DFT results

[r2SCAN] Ba2MgAg3Al4 (P-4m2, No. 115): Drude plasma frequency = 4.15 eV, r.m.s. Fermi speed = 5.10 ×10⁵ m/s, interconnect figure of merit ρλ = 15.3 ×10⁻¹⁶ Ω m², plasma frequency along the direction where it is lowest = 3.33 eV, maximum Drude plasma frequency = 4.51 eV, figure of merit ρλ along the optimal transport axis = 12.3 ×10⁻¹⁶ Ω m²
[r2SCAN] TiNbNi (Ima2): Drude plasma frequency = 3.14 eV, r.m.s. Fermi speed = 2.39 ×10⁵ m/s, interconnect figure of merit ρλ = 13.1 ×10⁻¹⁶ Ω m², plasma frequency along the direction where it is lowest = 3.05 eV, maximum Drude plasma frequency = 3.26 eV, figure of merit ρλ along the optimal transport axis = 12.8 ×10⁻¹⁶ Ω m²
[r2SCAN] Ca4PdAl3 (Pmm2, No. 25): Drude plasma frequency = 3.49 eV, r.m.s. Fermi speed = 4.79 ×10⁵ m/s, interconnect figure of merit ρλ = 21.3 ×10⁻¹⁶ Ω m², plasma frequency along the direction where it is lowest = 1.86 eV, maximum Drude plasma frequency = 4.61 eV, figure of merit ρλ along the optimal transport axis = 13.5 ×10⁻¹⁶ Ω m²
[r2SCAN] AgSi23 (Pm-3n, No. 223): Drude plasma frequency = 1.78 eV, r.m.s. Fermi speed = 5.27 ×10⁵ m/s, interconnect figure of merit ρλ = 82.2 ×10⁻¹⁶ Ω m²
[r2SCAN] BaPd4Ge (C2/m, No. 12): Drude plasma frequency = 2.95 eV, r.m.s. Fermi speed = 3.66 ×10⁵ m/s, interconnect figure of merit ρλ = 23.0 ×10⁻¹⁶ Ω m², plasma frequency along the direction where it is lowest = 2.50 eV, maximum Drude plasma frequency = 3.53 eV, figure of merit ρλ along the optimal transport axis = 16.8 ×10⁻¹⁶ Ω m²
[r2SCAN] Zr6RuO (P-1): Drude plasma frequency = 2.42 eV, r.m.s. Fermi speed = 3.07 ×10⁵ m/s, interconnect figure of merit ρλ = 27.6 ×10⁻¹⁶ Ω m², plasma frequency along the direction where it is lowest = 2.04 eV, maximum Drude plasma frequency = 2.81 eV, figure of merit ρλ along the optimal transport axis = 20.9 ×10⁻¹⁶ Ω m²
[r2SCAN] Li8CdTl3 (Cm, No. 8): Drude plasma frequency = 5.09 eV, r.m.s. Fermi speed = 7.69 ×10⁵ m/s, interconnect figure of merit ρλ = 15.5 ×10⁻¹⁶ Ω m², plasma frequency along the direction where it is lowest = 4.32 eV, maximum Drude plasma frequency = 5.86 eV, figure of merit ρλ along the optimal transport axis = 12.3 ×10⁻¹⁶ Ω m²
[r2SCAN+rVV10] ZrTiTe4 (P2/m): Drude plasma frequency = 2.14 eV, r.m.s. Fermi speed = 3.87 ×10⁵ m/s, interconnect figure of merit ρλ = 45.1 ×10⁻¹⁶ Ω m², plasma frequency along the direction where it is lowest = 1.58 eV, maximum Drude plasma frequency = 2.47 eV, figure of merit ρλ along the optimal transport axis = 33.6 ×10⁻¹⁶ Ω m²
[r2SCAN] NiIr5Ga6 (P2/m): Drude plasma frequency = 5.05 eV, r.m.s. Fermi speed = 6.63 ×10⁵ m/s, interconnect figure of merit ρλ = 14.4 ×10⁻¹⁶ Ω m², plasma frequency along the direction where it is lowest = 3.95 eV, maximum Drude plasma frequency = 6.32 eV, figure of merit ρλ along the optimal transport axis = 8.99 ×10⁻¹⁶ Ω m²
[r2SCAN] Ca8PdCu2 (Cm): Drude plasma frequency = 2.59 eV, r.m.s. Fermi speed = 3.38 ×10⁵ m/s, interconnect figure of merit ρλ = 26.7 ×10⁻¹⁶ Ω m², plasma frequency along the direction where it is lowest = 2.27 eV, maximum Drude plasma frequency = 2.81 eV, figure of merit ρλ along the optimal transport axis = 24.2 ×10⁻¹⁶ Ω m²
[r2SCAN] Sr2MgAg4Sn3 (P-4m2, No. 115): Drude plasma frequency = 4.43 eV, r.m.s. Fermi speed = 6.58 ×10⁵ m/s, interconnect figure of merit ρλ = 17.9 ×10⁻¹⁶ Ω m², plasma frequency along the direction where it is lowest = 4.09 eV, maximum Drude plasma frequency = 4.59 eV, figure of merit ρλ along the optimal transport axis = 16.4 ×10⁻¹⁶ Ω m²
[r2SCAN] MgHf2Au6 (C2/m, No. 12): Drude plasma frequency = 3.95 eV, r.m.s. Fermi speed = 6.03 ×10⁵ m/s, interconnect figure of merit ρλ = 20.9 ×10⁻¹⁶ Ω m², plasma frequency along the direction where it is lowest = 3.12 eV, maximum Drude plasma frequency = 4.68 eV, figure of merit ρλ along the optimal transport axis = 15.4 ×10⁻¹⁶ Ω m²
[r2SCAN] TiNb2Si6 (C222): Drude plasma frequency = 3.75 eV, r.m.s. Fermi speed = 5.70 ×10⁵ m/s, interconnect figure of merit ρλ = 22.5 ×10⁻¹⁶ Ω m², plasma frequency along the direction where it is lowest = 3.42 eV, maximum Drude plasma frequency = 4.14 eV, figure of merit ρλ along the optimal transport axis = 20.9 ×10⁻¹⁶ Ω m²
[r2SCAN] YMgCu2Ge2 (P-3m1, No. 164): Drude plasma frequency = 5.04 eV, r.m.s. Fermi speed = 7.10 ×10⁵ m/s, interconnect figure of merit ρλ = 14.8 ×10⁻¹⁶ Ω m², plasma frequency along the direction where it is lowest = 4.69 eV, maximum Drude plasma frequency = 5.67 eV, figure of merit ρλ along the optimal transport axis = 11.8 ×10⁻¹⁶ Ω m²
[r2SCAN] WCo2Ni (P4/mmm, No. 123): Drude plasma frequency = 2.39 eV, r.m.s. Fermi speed = 2.44 ×10⁵ m/s, interconnect figure of merit ρλ = 24.5 ×10⁻¹⁶ Ω m², plasma frequency along the direction where it is lowest = 2.29 eV, maximum Drude plasma frequency = 2.45 eV, figure of merit ρλ along the optimal transport axis = 24.1 ×10⁻¹⁶ Ω m²
[r2SCAN] ZrV2Fe9 (R-3m, No. 166): Drude plasma frequency = 2.75 eV, r.m.s. Fermi speed = 2.87 ×10⁵ m/s, interconnect figure of merit ρλ = 22.4 ×10⁻¹⁶ Ω m², plasma frequency along the direction where it is lowest = 2.67 eV, maximum Drude plasma frequency = 2.91 eV, figure of merit ρλ along the optimal transport axis = 19.7 ×10⁻¹⁶ Ω m²
[r2SCAN] TaRh2Zn (I4/mmm, No. 139): Drude plasma frequency = 4.98 eV, r.m.s. Fermi speed = 6.95 ×10⁵ m/s, interconnect figure of merit ρλ = 14.0 ×10⁻¹⁶ Ω m², plasma frequency along the direction where it is lowest = 2.52 eV, maximum Drude plasma frequency = 7.86 eV, figure of merit ρλ along the optimal transport axis = 5.68 ×10⁻¹⁶ Ω m²
[r2SCAN] La2IrGa2 (C2/m, No. 12): Drude plasma frequency = 2.97 eV, r.m.s. Fermi speed = 3.36 ×10⁵ m/s, interconnect figure of merit ρλ = 20.3 ×10⁻¹⁶ Ω m², plasma frequency along the direction where it is lowest = 2.05 eV, maximum Drude plasma frequency = 4.05 eV, figure of merit ρλ along the optimal transport axis = 11.8 ×10⁻¹⁶ Ω m²
[r2SCAN] La2Pd2Al (Immm): Drude plasma frequency = 3.79 eV, r.m.s. Fermi speed = 4.27 ×10⁵ m/s, interconnect figure of merit ρλ = 15.4 ×10⁻¹⁶ Ω m², plasma frequency along the direction where it is lowest = 3.65 eV, maximum Drude plasma frequency = 3.85 eV, figure of merit ρλ along the optimal transport axis = 14.2 ×10⁻¹⁶ Ω m²
[r2SCAN] Mn6FeRu (Cmmm): Drude plasma frequency = 2.75 eV, r.m.s. Fermi speed = 3.41 ×10⁵ m/s, interconnect figure of merit ρλ = 25.1 ×10⁻¹⁶ Ω m², plasma frequency along the direction where it is lowest = 2.20 eV, maximum Drude plasma frequency = 3.33 eV, figure of merit ρλ along the optimal transport axis = 18.0 ×10⁻¹⁶ Ω m²
[r2SCAN+rVV10] Cr4GeTe8 (F-43m, No. 216): Drude plasma frequency = 1.72 eV, r.m.s. Fermi speed = 3.43 ×10⁵ m/s, interconnect figure of merit ρλ = 67.6 ×10⁻¹⁶ Ω m², degree of transport spin polarisation = -48 %
[r2SCAN] La5Mg4Ag (P4/mmm, No. 123): Drude plasma frequency = 3.19 eV, r.m.s. Fermi speed = 3.89 ×10⁵ m/s, interconnect figure of merit ρλ = 21.5 ×10⁻¹⁶ Ω m², plasma frequency along the direction where it is lowest = 3.16 eV, maximum Drude plasma frequency = 3.24 eV, figure of merit ρλ along the optimal transport axis = 20.2 ×10⁻¹⁶ Ω m²
[r2SCAN] Ca6Ag5In (Cmmm, No. 65): Drude plasma frequency = 4.49 eV, r.m.s. Fermi speed = 5.42 ×10⁵ m/s, interconnect figure of merit ρλ = 14.6 ×10⁻¹⁶ Ω m², plasma frequency along the direction where it is lowest = 3.97 eV, maximum Drude plasma frequency = 5.23 eV, figure of merit ρλ along the optimal transport axis = 11.9 ×10⁻¹⁶ Ω m²
[r2SCAN] Mn4GeSe8 (F-43m, No. 216): Drude plasma frequency = 2.51 eV, r.m.s. Fermi speed = 3.94 ×10⁵ m/s, interconnect figure of merit ρλ = 33.2 ×10⁻¹⁶ Ω m², degree of transport spin polarisation = 29 %